DFT results

formula, symmetry, case, theory, remark, result
HCHO* → HCO* + H* on Rh(111) at an hfac precoverage of 1.3 nm⁻², -, "1.57 nm² cell, hfac: hexafluoroacetylacetonate", rev-vdW-DF2, not checked against measurements, "energy change of the surface reaction, each species adsorbed on its own -0.47 eV"
beta-silicon carbide, -, "Pt-for-Si substitution, spin magnetic moments of 1 and 2 μB in charge states +1 and 0, respectively", HISS, the spin is unsure; such values missed their lab check, structural relaxation energy of the q = +1 state from the atomic positions of the q = 0 state 0.29 eV; Huang–Rhys S of the final charge state +1 after a vertical transition at the geometry of charge state 0 4.3; effective vibrational quantum ħΩ at charge +1 along the generalized coordinate Q between charge states +1 and 0 58 meV; structural relaxation energy of the q = 0 state from the atomic positions of the q = +1 state 0.33 eV; Huang–Rhys S of the final charge state 0 after a vertical transition at the geometry of charge state +1 4.7; effective vibrational quantum ħΩ at charge 0 along the generalized coordinate Q between charge states +1 and 0 61 meV
amorphous In-Ga-Zn-O (In:Ga:Zn = 3:1:1), -, "O atom (bonded to 1 In, 1 Ga and 1 Zn at 1.82 to 2.13 Å), quenched sample no. 8, free of defects", r²SCAN, such values missed their lab check; a learned potential made the glass, oxygen-17 quadrupolar coupling C_Q 4.40 MHz; asymmetry parameter of the nuclear quadrupole interaction 0.76
interstitial O near the interface of SiO2 on Si3N4, -, "1.5 Å into the amorphous Si3N4 from interface 2, bonded to 3 Si at charge +2, bonded to 2 Si at charge -2", HISS, one site in one model; shallow levels aren't counted; includes a wider rearrangement of the stack; the defect moves or rebonds away from this site; its depth differs with its charge, lowest-formation-energy charge state with the Fermi level at the valence band edge of amorphous Si3N4 2 e; stable charge state at the CBM of amorphous Si3N4 -2 e
lone In ad-atom on Ru(10-10), -, -, r2SCAN+rVV10, this method missed its lab check on barriers; the slab's magnetism may be an artefact, hopping diffusion barrier along the second easiest direction 0.841 eV
amorphous In-Ga oxide (In:Ga = 1:2), -, "O atom (bonded to 1 In and 2 Ga; 3.15 Å from the defect) at interstitial H (charge +1; as a hydroxyl; nearest metals Ga at 2.4 Å, Ga at 2.5 Å, In at 2.5 Å, Ga at 2.6 Å and In at 2.8 Å)", r²SCAN, such values missed their lab check; a learned potential made the glass, oxygen-17 quadrupolar coupling C_Q 5.69 MHz; asymmetry parameter of the nuclear quadrupole interaction 0.30
reaction Ru(OH)* → Ru* + OH* on Al/Ru-terminated RuAl(110), -, -, r2SCAN+rVV10//rev-vdW-DF2, the same calculation in rev-vdW-DF2 missed its lab check; the slab's lower magnetic state isn't used, transition-state energy relative to the adsorbed reactant 0.53 eV
the reactant complex of the gas-phase protolysis Cu(hfac)(cod) + CH3OH → Cu(CH3O)(cod) + Hhfac, -, "singlet; Hhfac: hexafluoroacetylacetone (enol), cod: 1,5-cyclooctadiene, hfac: hexafluoroacetylacetonate", ωB97M-V//ωB97X-D3(BJ), not checked against measurements, "H_rel (298 K, separated reactants as zero) -32.6 kJ mol⁻¹"
sapphire (aluminum oxide), -, "pair made of a vacancy on the O sublattice and a Ga-for-Al substitution, total spin moment of 0 μB in the +2 charge state and 1 μB in the +1 charge state, with a metastable structure in the +1 charge state", HSE06 + one-dimensional multiphonon theory, "one charge is never the lowest (negative U); such values missed their lab check badly, and real capture can be far faster", "direct multiphonon hole capture cross-section at 300 K, charge state +1 1e-24 cm²; direct multiphonon hole capture cross-section at 450 K, charge state +1 1.2e-23 cm²; direct multiphonon hole capture coefficient at 300 K for the defect in charge state +1 8.3e-18 cm³/s"
h-BN, P63/mmc, "C on N's site next to a vacancy of B, at the measured lattice, charge -1, spin 1/2, about C1 symmetry, nucleus: N with 2 B at 1.47 to 1.59 Å and 1 C at 1.59 Å, 1.59 Å from the atom with the most spin", r2SCAN on HSE06 geometries, "a lower, rearranged state exists", C_Q(¹⁴N) 3.53 MHz; ∫(ρ↑ − ρ↓) dV over the atom's Voronoi cell 0.049 electrons
fluorine-terminated m-ZrO2(-111) with a F surface density of 18.0 nm⁻², -, "reaction Zr* + CH3CN(g) → Zr(CH3CN)* at a top Zr atom (originally bonded to 6 F; already out on the surface, 6.4 Å from its lattice site), rebuilt surface, 1.33 nm² simulation cell", r2SCAN+rVV10, "not checked against measurements; includes a rearrangement of the surface; the surface has many rebuilt forms, and lower ones may exist; the surface is metastable, as it has a lower form", reaction energy for uptake of the ligand -1.51 eV
hydroxylated m-HfO2(-111) with 2.3 terminal and 2.3 bridging OH groups per nm², -, "band of the Hf-F stretch of F bonded to Hf and Mo (mixed with the skeletal bend at Mo bonded to five F and two O; Hf-O stretch of OH bonded to two Hf; the lower in wavenumber of 2 such; one mode per cell) at the reacting site before the step O-MoF5* + H2O → O-MoF4(OH)* + HF (earlier: MoF6 binds at O-H and loses F as HF), cell area 1.3 nm²", r2SCAN+rVV10, "not checked against measurements; other bonds also changed, which the equation doesn't show; less sure, as it couples to atoms that were held", "infrared intensity I_⊥ (per cell, field perpendicular to the surface plane) 3.4 km/mol"
Langmuir–Hinshelwood step ZrF4* + H* → ZrF3* + HF* on Si-terminated ZrSi2(021) (axes c < a < b), -, -, optB88-vdW//rev-vdW-DF2, this method puts whole depositions too far uphill, "energy change of the surface reaction, each species adsorbed on its own 1.50 eV"
bare W(110), -, "surface W atom (bonded to H and 10 W; level with the adsorbate-free surface's top heavy atom; one of 2 alike) beside the adsorbed product of the step BH3 → BH2* + H*, coverage 0.88 per nm²", RPBE ΔSCF on r2SCAN+rVV10 geometries, "its lab check passed, but had no case like this; the product may have lower forms", "W 4f7/2 binding energy (referenced to the Fermi level, calibrated to one measured line) 31.19 eV; ΔE_B(W 4f7/2) relative to the substrate line -0.20 eV"
β-Si3N4(0001) with respective NH2 and NH surface densities of 6.0 and 6.0 nm⁻², -, "reaction N-SiBr3* + NH3 → N-SiBr2(NH2)* + HBr (co-reactant's ligand exchange; following N-H* + SiBr4 → N-SiBr3* + HBr; the grafted Si is bonded to one NH of the surface), 1.50 nm² supercell", r2SCAN+rVV10, this method missed its lab check on barriers, "E_act (adsorbed reactants → TS) 0.60 eV; ΔE_TS (vs. separated reactants) 0.15 eV; backward barrier from an intermediate 0.51 eV; overall barrier E_b (biggest climb from any state to a downstream state, up to and including desorption) 0.72 eV"
parallel two-layer stack with ZrS2 (AbC) below and MgCl2 (AbC) above, -, "stacking sequence read from the bottom up, capital letters denote anions, lattice-matched by strain", optB86b-vdW, not checked against measurements, VB edge position relative to E_vac on the upper side -6.441 eV; conduction-band minimum (CBM) measured from the upper-surface vacuum level -5.365 eV
the aqueous oxidation of the Ge-Si bond of Ge(SiH3)(OH)F-SiH3 (a cluster model of SiGe) by HO2⁻, -, "3 further explicit waters, etchant at 1 mol/L, multistep oxidation", LC-ωPBE-D3(BJ)/SMD//B3LYP-D4, this method missed its lab check; the change with temperature is unreliable; ωB97M-V's barriers for Ge and SiGe are far above those from measured etch rates, log10 of the Eyring rate constant per bond (s⁻¹) at 80 °C and 1 M etchant 4.2
a-Ga-Zn-O (cation ratio Ga:Zn = 2:1), -, "O atom (neighbours Ga at 1.82 Å (which has 4 O), Ga at 1.89 Å (5 O), Ga at 2.00 Å (5 O)), quenched, defect-free, sample ID 8, 1 eV broadening applied, energy calibrant: measured ZnO peak", r2SCAN with half a core hole, such values missed their lab check; a learned potential made the glass, "E_onset (O K-edge, σ = 0.25 Mb) 532.36 eV; intensity-weighted mean energy of the O K-edge absorption (528–548 eV) 539.79 eV; O K-edge XAS peak position (1st of 3 peaks) 534.5 eV; energy position of oxygen K-edge XANES peak 2 of 3 538.1 eV; O K-edge XANES peak position (peak 3 of 3) 540.9 eV"
zinc blende Zn0.67Mg0.33O with Zr on 2.08% of the cation sites and compensating vacancies on 2.08% of the cation sites, -, "stress-free, one quasi-random Zn30Mg16ZrO48 cell", GGA-PBEsol, not checked against measurements, a-axis lattice constant 4.566 angstrom
SiF3N(CH3)2 adsorbed on Co/Si-terminated CoSi2(110), -, -, detailed balance with unit sticking on r2SCAN+rVV10//rev-vdW-DF2, the same calculation in rev-vdW-DF2 missed its lab check on binding energies, log₁₀ of the desorption rate coefficient in s⁻¹ at 200 °C 10.7; log₁₀ of the desorption rate coefficient in s⁻¹ at 300 °C 11.8; log₁₀ of the desorption rate coefficient in s⁻¹ at 400 °C 12.7
Mo atom dissolved interstitially in amorphous Ta3N5, -, "q = 0 e, averaged over the simulation cells", r²SCAN, not checked against measurements; a learned potential made the glass; charge or spin leaves the guest in some cells; a saddle is unconfirmed, overall barrier to travel 10 Å from the most stable position 3.60 eV
Si/Ti-terminated TiSi(210) with one Ti atom 5.1 Å below the surface replaced by C, -, "a > c > b, C off-site after relaxation", RPBE on rescaled rev-vdW-DF2 geometries, the same calculation in rev-vdW-DF2 missed its lab check on pure metals, "E_sub (C from CH4(g) − 2 H2(g), Ti to Ti(s)) 5.90 eV"
amorphous InGaZnO4 capped with amorphous Al2O3, -, O atom (bonded to 1 W at 1.78 Å and 2 Zn at 2.07 to 2.30 Å; bonded to the added W; 5.3 Å into the amorphous InGaZnO4 from the interface) at W on Ga's site with added H (charge +4; 6.7 Å into the amorphous InGaZnO4 from the interface) in a stack, HSE06 ΔSCF, atoms' shifts narrowly missed their lab check; one small model of the interface; includes a wider rearrangement of the stack, XPS binding-energy shift of O 1s from the same atom's defect-free value 0.85 eV
reaction SiH3CH3* → SiH2CH3* + H* on Si-terminated IrSi(011) (axes b < a < c) precovered with 5.1 F per nm², -, surface cell area 1.57 nm², RPBE//rev-vdW-DF2, -, reverse barrier referenced to the products adsorbed separately 1.55 eV